Relaxed structures from a DFT study of Cl at the (20-21)[1-210] symmetric tilt grain boundary in hcp Ru

They can include metastable forms and reference structures, such as a clean host or a free molecule. Learned potentials proposed many of the starting structures, and made any amorphous part.

A periodic cell (ClRu132), relaxed in r2SCAN with the first 18 atoms held:
133
Lattice="8.1123 0 0 -4.0562 8.8405 0 0 0 25.0707" pbc="T T T"
Ru 1.352 1.648 0
Ru 4.056 1.648 0
Ru 6.76 1.648 0
Ru -1.352 8.221 0
Ru 1.352 8.221 0
Ru 4.056 8.221 0
Ru -1.352 4.112 1.175
Ru 1.352 4.112 1.175
Ru 4.056 4.112 1.175
Ru -2.704 6.351 1.331
Ru 0 6.351 1.331
Ru 2.704 6.351 1.331
Ru -2.704 6.351 23.74
Ru 0 6.351 23.74
Ru 2.704 6.351 23.74
Ru -1.352 4.112 23.895
Ru 1.352 4.112 23.895
Ru 4.056 4.112 23.895
Ru 1.349 0.003 2.194
Ru 4.053 0.003 2.195
Ru 6.757 0.002 2.195
Ru 0 2.245 2.352
Ru 2.703 2.245 2.352
Ru 5.408 2.246 2.353
Ru -0.001 4.713 3.373
Ru 2.703 4.713 3.373
Ru 5.407 4.713 3.372
Ru -1.353 6.994 3.503
Ru 1.351 6.994 3.506
Ru 4.056 6.994 3.503
Ru -0.002 0.613 4.461
Ru 2.701 0.613 4.46
Ru 5.405 0.61 4.461
Ru 1.352 2.864 4.638
Ru 4.056 2.86 4.634
Ru 6.76 2.86 4.633
Ru -1.357 5.35 5.583
Ru 1.349 5.35 5.591
Ru 4.053 5.35 5.583
Ru -2.704 7.612 5.776
Ru -0.001 7.609 5.779
Ru 2.706 7.609 5.778
Ru 1.349 1.232 6.703
Ru 4.051 1.228 6.698
Ru 6.758 1.228 6.698
Ru 0 3.488 6.88
Ru 2.704 3.487 6.88
Ru 5.409 3.48 6.863
Ru -2.707 5.98 7.824
Ru 0 5.978 7.845
Ru 2.699 5.978 7.846
Ru -1.357 8.236 8.019
Ru 1.351 8.241 8.013
Ru 4.06 8.237 8.019
Ru -0.006 1.844 8.981
Ru 2.704 1.843 8.981
Ru 5.406 1.844 8.977
Ru -1.377 4.114 9.088
Ru 1.35 4.109 9.099
Ru 4.078 4.114 9.088
Ru 1.349 6.634 10.029
Ru -1.386 6.599 10.097
Ru 4.084 6.599 10.096
Ru 1.351 0.008 10.301
Ru -0.007 8.835 10.297
Ru 2.709 8.834 10.297
Ru 1.347 2.466 11.171
Ru 4.067 2.462 11.186
Ru 6.74 2.462 11.186
Ru -0.119 4.672 11.24
Ru 2.819 4.671 11.24
Ru 5.406 4.728 11.324
Ru 5.405 0.625 12.536
Ru 0.023 0.678 12.535
Ru 2.678 0.678 12.536
Cl 1.351 5.662 12.536
Ru -2.707 7.198 12.535
Ru -0.149 7.243 12.533
Ru 2.848 7.245 12.534
Ru 5.407 4.733 13.749
Ru -0.118 4.674 13.834
Ru 2.82 4.675 13.834
Ru 1.35 2.468 13.897
Ru 4.068 2.464 13.882
Ru 6.742 2.465 13.882
Ru 1.35 0.009 14.77
Ru -0.007 8.837 14.773
Ru 2.709 8.836 14.773
Ru -1.384 6.602 14.975
Ru 1.35 6.636 15.043
Ru 4.086 6.602 14.975
Ru -1.376 4.115 15.983
Ru 1.351 4.109 15.972
Ru 4.079 4.114 15.983
Ru -0.004 1.845 16.088
Ru 2.706 1.845 16.088
Ru 5.407 1.845 16.091
Ru -1.357 8.238 17.053
Ru 1.351 8.243 17.058
Ru 4.06 8.238 17.053
Ru -2.706 5.982 17.247
Ru 0.001 5.98 17.225
Ru 2.7 5.981 17.225
Ru 0 3.49 18.191
Ru 2.705 3.49 18.191
Ru 5.409 3.482 18.208
Ru 1.35 1.234 18.367
Ru 4.053 1.229 18.372
Ru 6.76 1.23 18.372
Ru -2.704 7.614 19.295
Ru -0.001 7.611 19.293
Ru 2.706 7.611 19.292
Ru -1.356 5.351 19.487
Ru 1.35 5.352 19.48
Ru 4.055 5.352 19.487
Ru 1.353 2.865 20.433
Ru 4.057 2.861 20.437
Ru 6.761 2.861 20.437
Ru -0.001 0.614 20.61
Ru 2.703 0.614 20.61
Ru 5.407 0.611 20.609
Ru -1.353 6.995 21.569
Ru 1.351 6.995 21.566
Ru 4.055 6.995 21.568
Ru 0 4.714 21.697
Ru 2.703 4.714 21.697
Ru 5.407 4.715 21.698
Ru 0 2.245 22.718
Ru 2.703 2.245 22.718
Ru 5.408 2.246 22.717
Ru 1.35 0.004 22.876
Ru 4.054 0.003 22.876
Ru 6.758 0.003 22.875

A periodic cell (ClRu131), relaxed in r2SCAN with the first 18 atoms held:
132
Lattice="8.1123 0 0 -4.0562 8.8405 0 0 0 25.0707" pbc="T T T"
Ru 1.352 1.648 0
Ru 4.056 1.648 0
Ru 6.76 1.648 0
Ru -1.352 8.221 0
Ru 1.352 8.221 0
Ru 4.056 8.221 0
Ru -1.352 4.112 1.175
Ru 1.352 4.112 1.175
Ru 4.056 4.112 1.175
Ru -2.704 6.351 1.331
Ru 0 6.351 1.331
Ru 2.704 6.351 1.331
Ru -2.704 6.351 23.74
Ru 0 6.351 23.74
Ru 2.704 6.351 23.74
Ru -1.352 4.112 23.895
Ru 1.352 4.112 23.895
Ru 4.056 4.112 23.895
Ru 1.348 0.001 2.203
Ru 4.053 0 2.202
Ru 6.759 0.001 2.203
Ru 0 2.245 2.363
Ru 2.703 2.244 2.367
Ru 5.409 2.244 2.367
Ru -0.001 4.709 3.387
Ru 2.704 4.709 3.387
Ru 5.407 4.71 3.388
Ru -1.352 6.989 3.517
Ru 1.351 6.99 3.517
Ru 4.056 6.99 3.517
Ru -0.002 0.607 4.479
Ru 2.703 0.606 4.481
Ru 5.404 0.606 4.481
Ru 1.356 2.856 4.657
Ru 4.057 2.858 4.654
Ru 6.757 2.855 4.657
Ru -1.355 5.346 5.612
Ru 1.347 5.346 5.612
Ru 4.052 5.34 5.609
Ru -2.704 7.602 5.8
Ru 0 7.602 5.803
Ru 2.704 7.602 5.8
Ru 1.349 1.216 6.723
Ru 4.053 1.221 6.727
Ru 6.756 1.216 6.724
Ru 0 3.476 6.908
Ru 2.692 3.486 6.926
Ru 5.42 3.487 6.927
Ru -2.703 5.974 7.869
Ru -0.003 5.951 7.882
Ru 2.697 5.974 7.869
Ru 4.056 8.225 8.043
Ru -1.353 8.211 8.053
Ru 1.351 8.211 8.052
Ru -0.003 1.842 9.014
Ru 2.707 1.825 9.006
Ru 5.399 1.824 9.006
Ru -1.379 4.083 9.115
Ru 1.376 4.084 9.114
Ru 4.055 4.106 9.117
Ru -1.404 6.588 10.147
Ru 1.399 6.591 10.146
Ru 4.052 6.601 10.158
Ru -2.702 8.831 10.327
Ru -0.001 8.821 10.337
Ru 2.7 8.831 10.328
Ru 1.332 2.443 11.195
Ru 6.771 2.443 11.195
Ru 4.051 2.455 11.201
Ru 2.784 4.697 11.358
Ru 5.322 4.698 11.357
Cl 0 5.201 11.45
Ru -0.001 0.627 12.537
Ru 2.69 0.627 12.546
Ru 5.418 0.628 12.546
Ru -2.726 7.191 12.543
Ru 2.716 7.194 12.543
Ru -0.004 7.257 12.652
Ru 0 4.728 13.741
Ru 2.693 4.731 13.704
Ru 5.419 4.73 13.704
Ru 1.344 2.487 13.863
Ru 4.053 2.489 13.868
Ru 6.762 2.488 13.863
Ru 4.055 0.017 14.763
Ru -2.709 8.838 14.755
Ru 2.707 8.837 14.753
Ru -1.362 6.615 14.918
Ru 1.358 6.616 14.919
Ru 4.054 6.593 14.909
Ru -1.347 4.143 15.915
Ru 1.345 4.141 15.915
Ru 4.055 4.135 15.919
Ru -0.002 1.853 16.059
Ru 2.7 1.866 16.063
Ru 5.409 1.865 16.062
Ru -1.356 8.237 17.024
Ru 1.354 8.237 17.023
Ru 4.056 8.231 17.024
Ru -2.707 5.979 17.204
Ru -0.002 5.987 17.201
Ru 2.703 5.98 17.205
Ru 0 3.498 18.153
Ru 2.707 3.495 18.16
Ru 5.407 3.495 18.159
Ru 1.348 1.238 18.344
Ru 4.053 1.237 18.343
Ru 6.759 1.238 18.344
Ru -2.704 7.617 19.271
Ru 0 7.617 19.271
Ru 2.704 7.618 19.272
Ru -1.356 5.356 19.458
Ru 1.35 5.356 19.457
Ru 4.053 5.357 19.458
Ru 1.352 2.868 20.412
Ru 4.056 2.867 20.413
Ru 6.761 2.868 20.412
Ru -0.001 0.617 20.591
Ru 2.702 0.617 20.591
Ru 5.407 0.618 20.591
Ru -1.353 6.997 21.554
Ru 1.352 6.998 21.554
Ru 4.056 6.997 21.554
Ru -0.001 4.717 21.684
Ru 2.704 4.716 21.684
Ru 5.407 4.716 21.684
Ru -0.001 2.249 22.704
Ru 2.704 2.249 22.703
Ru 5.408 2.248 22.704
Ru 1.35 0.006 22.868
Ru 4.054 0.004 22.868
Ru 6.758 0.005 22.867

A slab (ClRu132), relaxed in r2SCAN with the first 18 atoms held:
133
Lattice="8.1123 0 0 -4.0562 8.8405 0 0 0 36.81" pbc="T T F"
Ru -2.703 6.355 17.641
Ru 0.001 6.355 17.641
Ru 2.705 6.355 17.641
Ru -1.351 4.115 17.792
Ru 1.353 4.115 17.792
Ru 4.057 4.115 17.792
Ru 1.353 1.653 18.969
Ru 4.057 1.653 18.969
Ru 6.761 1.653 18.969
Ru -1.351 8.226 18.97
Ru 1.353 8.226 18.97
Ru 4.057 8.226 18.97
Ru -1.351 4.113 20.148
Ru 1.353 4.113 20.148
Ru 4.057 4.113 20.148
Ru -2.703 6.352 20.296
Ru 0.001 6.352 20.296
Ru 2.705 6.352 20.296
Ru 0.003 0.571 6.501
Ru 2.707 0.571 6.501
Ru 5.411 0.571 6.501
Ru -2.703 7.199 6.694
Ru 0.001 7.199 6.694
Ru 2.705 7.199 6.694
Ru 0.005 4.69 7.567
Ru 2.709 4.69 7.567
Ru 5.413 4.69 7.567
Ru 1.358 2.469 7.72
Ru 4.062 2.469 7.72
Ru 6.766 2.469 7.72
Ru -2.702 8.802 8.639
Ru 0.002 8.802 8.639
Ru 2.707 8.802 8.639
Ru -1.351 6.561 8.837
Ru 1.353 6.561 8.837
Ru 4.057 6.561 8.837
Ru -1.349 4.113 9.762
Ru 1.355 4.113 9.762
Ru 4.059 4.113 9.762
Ru 0.002 1.844 9.945
Ru 2.706 1.844 9.945
Ru 5.41 1.844 9.945
Ru -1.349 8.207 10.923
Ru 1.355 8.207 10.923
Ru 4.059 8.207 10.924
Ru -2.702 5.942 11.105
Ru 0.002 5.942 11.105
Ru 2.706 5.942 11.105
Ru 0.003 3.472 12.048
Ru 2.707 3.472 12.048
Ru 5.411 3.472 12.048
Ru 1.353 1.218 12.227
Ru 4.057 1.218 12.227
Ru 6.761 1.218 12.227
Ru -2.702 7.599 13.175
Ru 0.002 7.599 13.175
Ru 2.706 7.599 13.175
Ru -1.353 5.338 13.355
Ru 1.351 5.338 13.355
Ru 4.056 5.338 13.356
Ru 1.354 2.855 14.298
Ru 4.058 2.855 14.298
Ru 6.763 2.855 14.298
Ru 0.001 0.605 14.486
Ru 2.705 0.606 14.486
Ru 5.409 0.606 14.486
Ru -1.352 6.989 15.448
Ru 1.353 6.989 15.448
Ru 4.057 6.989 15.448
Ru 0.001 4.707 15.583
Ru 2.706 4.707 15.583
Ru 5.409 4.707 15.583
Ru 0.001 2.246 16.599
Ru 2.705 2.246 16.599
Ru 5.409 2.246 16.599
Ru 1.351 0.003 16.761
Ru 4.056 0.003 16.762
Ru 6.76 0.003 16.761
Ru 1.349 0.004 21.171
Ru 4.055 0.004 21.173
Ru 6.76 0.003 21.171
Ru 0 2.248 21.343
Ru 2.703 2.248 21.342
Ru 5.409 2.248 21.342
Ru 0 4.714 22.356
Ru 2.704 4.715 22.357
Ru 5.409 4.715 22.356
Ru -1.352 6.995 22.491
Ru 1.352 6.995 22.492
Ru 4.056 6.995 22.492
Ru -0.001 0.609 23.452
Ru 2.705 0.609 23.452
Ru 5.405 0.609 23.452
Ru 1.353 2.861 23.629
Ru 4.057 2.862 23.622
Ru 6.761 2.861 23.629
Ru -1.353 5.345 24.589
Ru 1.349 5.345 24.589
Ru 4.054 5.346 24.588
Ru -2.703 7.602 24.768
Ru 0.001 7.598 24.768
Ru 2.704 7.602 24.768
Ru 1.349 1.229 25.7
Ru 4.054 1.226 25.678
Ru 6.76 1.229 25.7
Ru 0 3.487 25.892
Ru 2.701 3.486 25.882
Ru 5.411 3.486 25.882
Ru -2.704 5.965 26.862
Ru -0.001 5.966 26.871
Ru 2.702 5.965 26.863
Ru -1.352 8.246 27.047
Ru 1.351 8.246 27.047
Ru 4.056 8.242 27.042
Ru -0.003 1.858 27.975
Ru 2.703 1.857 27.975
Ru 5.404 1.857 27.976
Ru -1.359 4.095 28.18
Ru 1.355 4.095 28.18
Ru 4.055 4.096 28.165
Ru -1.348 6.585 29.087
Ru 1.349 6.584 29.087
Ru 4.057 6.604 29.09
Ru -2.7 8.818 29.231
Ru 0.001 8.811 29.238
Ru 2.701 8.817 29.23
Ru 1.38 2.452 30.133
Ru 4.053 2.494 30.099
Ru 6.723 2.453 30.133
Ru -0.001 4.735 30.326
Ru 2.74 4.733 30.302
Ru 5.369 4.734 30.303
Cl -0.001 3.074 32.098

A slab (ClRu132), relaxed in r2SCAN with the first 18 atoms held:
133
Lattice="8.1123 0 0 -4.0562 8.8405 0 0 0 36.81" pbc="T T F"
Ru -2.703 6.355 17.641
Ru 0.001 6.355 17.641
Ru 2.705 6.355 17.641
Ru -1.351 4.115 17.792
Ru 1.353 4.115 17.792
Ru 4.057 4.115 17.792
Ru 1.353 1.653 18.969
Ru 4.057 1.653 18.969
Ru 6.761 1.653 18.969
Ru -1.351 8.226 18.97
Ru 1.353 8.226 18.97
Ru 4.057 8.226 18.97
Ru -1.351 4.113 20.148
Ru 1.353 4.113 20.148
Ru 4.057 4.113 20.148
Ru -2.703 6.352 20.296
Ru 0.001 6.352 20.296
Ru 2.705 6.352 20.296
Ru 0 0.599 6.503
Ru 2.704 0.599 6.503
Ru 5.409 0.599 6.503
Ru -2.706 7.226 6.695
Ru -0.002 7.226 6.695
Ru 2.702 7.226 6.695
Ru 0.002 4.717 7.569
Ru 2.706 4.717 7.569
Ru 5.41 4.717 7.569
Ru 1.355 2.496 7.722
Ru 4.059 2.496 7.722
Ru 6.763 2.496 7.722
Ru -2.704 8.828 8.641
Ru 0 8.828 8.641
Ru 2.704 8.828 8.641
Ru -1.354 6.587 8.839
Ru 1.35 6.587 8.839
Ru 4.054 6.587 8.839
Ru -1.352 4.138 9.764
Ru 1.352 4.138 9.764
Ru 4.056 4.138 9.764
Ru 0 1.868 9.947
Ru 2.704 1.868 9.947
Ru 5.408 1.868 9.947
Ru -1.351 8.229 10.925
Ru 1.353 8.229 10.925
Ru 4.057 8.229 10.925
Ru -2.704 5.964 11.106
Ru 0 5.964 11.106
Ru 2.704 5.964 11.106
Ru 0.001 3.491 12.049
Ru 2.705 3.491 12.049
Ru 5.41 3.491 12.049
Ru 1.351 1.237 12.229
Ru 4.055 1.237 12.229
Ru 6.759 1.237 12.229
Ru -2.703 7.615 13.177
Ru 0.001 7.615 13.177
Ru 2.705 7.615 13.177
Ru -1.354 5.354 13.357
Ru 1.35 5.354 13.357
Ru 4.054 5.354 13.357
Ru 1.353 2.868 14.298
Ru 4.057 2.868 14.298
Ru 6.761 2.868 14.298
Ru 0 0.618 14.487
Ru 2.704 0.618 14.487
Ru 5.408 0.618 14.487
Ru -1.352 6.999 15.449
Ru 1.352 6.999 15.45
Ru 4.056 6.999 15.449
Ru 0.001 4.715 15.584
Ru 2.705 4.715 15.584
Ru 5.409 4.715 15.584
Ru 0 2.252 16.598
Ru 2.704 2.252 16.598
Ru 5.408 2.252 16.598
Ru 1.351 0.008 16.763
Ru 4.055 0.008 16.763
Ru 6.759 0.008 16.763
Ru 1.351 0.004 21.172
Ru 4.055 0.005 21.171
Ru 6.759 0.004 21.171
Ru 0.001 2.249 21.341
Ru 2.703 2.249 21.341
Ru 5.408 2.25 21.344
Ru 0.001 4.717 22.356
Ru 2.705 4.717 22.356
Ru 5.409 4.72 22.357
Ru -1.352 6.996 22.49
Ru 1.352 6.998 22.491
Ru 4.056 6.997 22.49
Ru 0 0.611 23.451
Ru 2.704 0.611 23.451
Ru 5.408 0.612 23.455
Ru 1.353 2.864 23.627
Ru 4.058 2.864 23.627
Ru 6.761 2.864 23.626
Ru -1.351 5.349 24.587
Ru 4.053 5.349 24.587
Ru 1.351 5.351 24.587
Ru -2.703 7.605 24.767
Ru 0.001 7.604 24.768
Ru 2.706 7.603 24.768
Ru 1.351 1.234 25.696
Ru 4.055 1.23 25.689
Ru 6.76 1.23 25.688
Ru 0.003 3.49 25.889
Ru 2.703 3.491 25.889
Ru 5.409 3.488 25.873
Ru -2.704 5.972 26.862
Ru 0.001 5.969 26.866
Ru 2.703 5.969 26.865
Ru -1.352 8.248 27.045
Ru 4.058 8.247 27.045
Ru 1.353 8.252 27.042
Ru 0.003 1.86 27.98
Ru 2.698 1.86 27.979
Ru 5.407 1.867 27.973
Ru -1.354 4.105 28.169
Ru 1.352 4.108 28.177
Ru 4.059 4.105 28.169
Ru -1.353 6.589 29.09
Ru 1.354 6.594 29.079
Ru 4.061 6.589 29.089
Ru -2.703 8.833 29.235
Ru 0 8.814 29.234
Ru 2.711 8.813 29.233
Ru 1.35 2.461 30.133
Ru 4.09 2.479 30.096
Ru 6.724 2.48 30.096
Ru -0.021 4.749 30.342
Ru 2.725 4.748 30.341
Ru 5.408 4.714 30.312
Cl 1.35 3.841 32.197

A slab (ClRu132), relaxed in r2SCAN with the first 18 atoms held:
133
Lattice="8.1123 0 0 -4.0562 8.8405 0 0 0 36.81" pbc="T T F"
Ru -2.703 6.355 17.641
Ru 0.001 6.355 17.641
Ru 2.705 6.355 17.641
Ru -1.351 4.115 17.792
Ru 1.353 4.115 17.792
Ru 4.057 4.115 17.792
Ru 1.353 1.653 18.969
Ru 4.057 1.653 18.969
Ru 6.761 1.653 18.969
Ru -1.351 8.226 18.97
Ru 1.353 8.226 18.97
Ru 4.057 8.226 18.97
Ru -1.351 4.113 20.148
Ru 1.353 4.113 20.148
Ru 4.057 4.113 20.148
Ru -2.703 6.352 20.296
Ru 0.001 6.352 20.296
Ru 2.705 6.352 20.296
Ru 0 0.601 6.503
Ru 2.704 0.601 6.503
Ru 5.408 0.601 6.503
Ru -2.706 7.229 6.694
Ru -0.002 7.229 6.694
Ru 2.702 7.229 6.694
Ru 0.002 4.719 7.569
Ru 2.706 4.719 7.569
Ru 5.41 4.719 7.569
Ru 1.355 2.498 7.722
Ru 4.059 2.498 7.722
Ru 6.763 2.498 7.722
Ru -2.704 8.83 8.64
Ru 0 8.83 8.64
Ru 2.704 8.83 8.64
Ru -1.354 6.589 8.838
Ru 1.35 6.589 8.838
Ru 4.054 6.589 8.838
Ru -1.352 4.14 9.763
Ru 1.352 4.14 9.764
Ru 4.056 4.14 9.763
Ru 0 1.87 9.947
Ru 2.704 1.87 9.947
Ru 5.408 1.87 9.946
Ru -1.352 8.231 10.925
Ru 1.353 8.231 10.925
Ru 4.057 8.231 10.925
Ru -2.704 5.965 11.106
Ru 0 5.965 11.106
Ru 2.704 5.965 11.106
Ru 0.001 3.493 12.049
Ru 2.705 3.493 12.049
Ru 5.409 3.493 12.049
Ru 1.351 1.238 12.228
Ru 4.055 1.238 12.228
Ru 6.759 1.238 12.228
Ru -2.703 7.616 13.177
Ru 0.001 7.616 13.177
Ru 2.705 7.616 13.177
Ru -1.354 5.355 13.356
Ru 1.35 5.355 13.357
Ru 4.054 5.355 13.356
Ru 1.353 2.869 14.298
Ru 4.057 2.869 14.298
Ru 6.761 2.869 14.298
Ru 0 0.619 14.487
Ru 2.704 0.619 14.487
Ru 5.408 0.619 14.487
Ru -1.352 6.999 15.449
Ru 1.352 6.999 15.449
Ru 4.056 6.999 15.449
Ru 0.001 4.716 15.584
Ru 2.705 4.716 15.584
Ru 5.409 4.716 15.584
Ru 0 2.252 16.597
Ru 2.705 2.252 16.597
Ru 5.409 2.252 16.598
Ru 1.351 0.009 16.763
Ru 4.055 0.008 16.763
Ru 6.759 0.008 16.763
Ru 1.351 0.005 21.171
Ru 4.055 0.005 21.171
Ru 6.759 0.005 21.17
Ru 0.001 2.249 21.34
Ru 2.703 2.249 21.341
Ru 5.408 2.25 21.344
Ru 0.001 4.718 22.356
Ru 2.705 4.718 22.356
Ru 5.409 4.721 22.357
Ru -1.352 6.997 22.491
Ru 1.352 6.997 22.49
Ru 4.057 6.997 22.491
Ru -0.001 0.612 23.451
Ru 2.704 0.611 23.451
Ru 5.408 0.61 23.452
Ru 1.354 2.864 23.627
Ru 4.058 2.864 23.628
Ru 6.761 2.865 23.628
Ru -1.352 5.35 24.585
Ru 1.351 5.35 24.586
Ru 4.054 5.35 24.585
Ru -2.703 7.604 24.766
Ru 0.002 7.605 24.767
Ru 2.705 7.606 24.768
Ru 1.352 1.231 25.694
Ru 4.054 1.23 25.691
Ru 6.762 1.23 25.691
Ru 0.003 3.496 25.887
Ru 2.702 3.496 25.887
Ru 5.409 3.494 25.872
Ru -2.704 5.973 26.867
Ru 0.004 5.965 26.874
Ru 2.701 5.965 26.874
Ru -1.352 8.243 27.044
Ru 1.353 8.25 27.04
Ru 4.058 8.244 27.044
Ru -0.001 1.863 27.967
Ru 2.703 1.863 27.967
Ru 5.407 1.864 27.969
Ru -1.358 4.1 28.158
Ru 1.353 4.102 28.19
Ru 4.064 4.1 28.158
Ru -1.335 6.584 29.094
Ru 1.355 6.62 29.07
Ru 4.046 6.584 29.094
Ru -2.701 8.808 29.225
Ru 0 8.824 29.232
Ru 2.71 8.822 29.232
Ru 1.351 2.443 30.103
Ru 4.06 2.503 30.101
Ru 6.754 2.503 30.1
Ru 5.409 4.717 30.315
Ru 0.002 4.684 30.378
Ru 2.704 4.683 30.377
Cl 1.353 5.261 32.259

A slab (ClRu131), relaxed in r2SCAN with the first 18 atoms held:
132
Lattice="8.1123 0 0 -4.0562 8.8405 0 0 0 36.81" pbc="T T F"
Ru -2.703 6.355 17.641
Ru 0.001 6.355 17.641
Ru 2.705 6.355 17.641
Ru -1.351 4.115 17.792
Ru 1.353 4.115 17.792
Ru 4.057 4.115 17.792
Ru 1.353 1.653 18.969
Ru 4.057 1.653 18.969
Ru 6.761 1.653 18.969
Ru -1.351 8.226 18.97
Ru 1.353 8.226 18.97
Ru 4.057 8.226 18.97
Ru -1.351 4.113 20.148
Ru 1.353 4.113 20.148
Ru 4.057 4.113 20.148
Ru -2.703 6.352 20.296
Ru 0.001 6.352 20.296
Ru 2.705 6.352 20.296
Ru 0.001 0.594 6.503
Ru 2.705 0.594 6.503
Ru 5.409 0.594 6.503
Ru -2.706 7.222 6.694
Ru -0.001 7.222 6.694
Ru 2.703 7.222 6.694
Ru 0.003 4.712 7.569
Ru 2.707 4.712 7.569
Ru 5.411 4.712 7.569
Ru 1.356 2.491 7.722
Ru 4.06 2.491 7.722
Ru 6.764 2.491 7.722
Ru -2.704 8.824 8.64
Ru 0 8.823 8.64
Ru 2.705 8.824 8.64
Ru -1.353 6.583 8.839
Ru 1.351 6.583 8.838
Ru 4.055 6.583 8.838
Ru -1.351 4.134 9.764
Ru 1.353 4.134 9.764
Ru 4.057 4.134 9.764
Ru 0 1.864 9.947
Ru 2.704 1.864 9.947
Ru 5.409 1.864 9.947
Ru -1.351 8.225 10.925
Ru 1.353 8.225 10.925
Ru 4.057 8.225 10.925
Ru -2.704 5.96 11.106
Ru 0 5.96 11.106
Ru 2.704 5.96 11.106
Ru 0.002 3.488 12.049
Ru 2.706 3.488 12.049
Ru 5.41 3.488 12.049
Ru 1.351 1.234 12.228
Ru 4.055 1.234 12.228
Ru 6.759 1.234 12.228
Ru -2.703 7.612 13.177
Ru 0.001 7.612 13.177
Ru 2.705 7.612 13.177
Ru -1.354 5.351 13.357
Ru 1.35 5.351 13.357
Ru 4.054 5.351 13.357
Ru 1.353 2.866 14.298
Ru 4.057 2.866 14.298
Ru 6.761 2.866 14.299
Ru 0 0.616 14.487
Ru 2.704 0.616 14.487
Ru 5.408 0.616 14.487
Ru -1.352 6.997 15.449
Ru 1.352 6.997 15.449
Ru 4.056 6.997 15.449
Ru 0.001 4.714 15.583
Ru 2.705 4.714 15.584
Ru 5.409 4.714 15.584
Ru 0.001 2.251 16.598
Ru 2.705 2.251 16.599
Ru 5.408 2.251 16.598
Ru 1.351 0.007 16.762
Ru 4.055 0.007 16.763
Ru 6.759 0.007 16.762
Ru 1.35 0.005 21.169
Ru 4.055 0.006 21.171
Ru 6.761 0.005 21.169
Ru 0 2.25 21.343
Ru 2.703 2.251 21.344
Ru 5.409 2.25 21.343
Ru 0 4.717 22.356
Ru 2.705 4.719 22.36
Ru 5.409 4.72 22.359
Ru -1.352 6.997 22.489
Ru 1.353 6.997 22.489
Ru 4.057 6.998 22.49
Ru -0.001 0.611 23.45
Ru 2.707 0.611 23.453
Ru 5.404 0.611 23.453
Ru 1.357 2.864 23.626
Ru 4.058 2.866 23.627
Ru 6.758 2.864 23.627
Ru 4.055 5.347 24.592
Ru -1.353 5.353 24.584
Ru 1.349 5.353 24.584
Ru -2.702 7.608 24.767
Ru 0.001 7.602 24.767
Ru 2.704 7.606 24.767
Ru 1.352 1.232 25.694
Ru 4.055 1.229 25.679
Ru 6.758 1.232 25.693
Ru 0 3.495 25.886
Ru 2.693 3.499 25.892
Ru 5.42 3.499 25.892
Ru -2.697 5.976 26.867
Ru -0.001 5.961 26.881
Ru 2.696 5.976 26.867
Ru -1.353 8.246 27.046
Ru 1.353 8.245 27.046
Ru 4.056 8.259 27.035
Ru -0.001 1.871 27.964
Ru 2.704 1.86 27.97
Ru 5.407 1.86 27.969
Ru -1.336 4.09 28.164
Ru 1.336 4.09 28.161
Ru 4.057 4.105 28.162
Ru -1.339 6.597 29.07
Ru 1.338 6.597 29.072
Ru 4.056 6.649 29.065
Ru 1.371 0.003 29.236
Ru 6.744 0.001 29.234
Ru 0.001 8.812 29.232
Ru 1.301 2.489 30.123
Ru 4.055 2.483 30.095
Ru 6.805 2.485 30.123
Ru 2.775 4.721 30.264
Ru 5.337 4.721 30.267
Cl -0.004 3.216 31.985
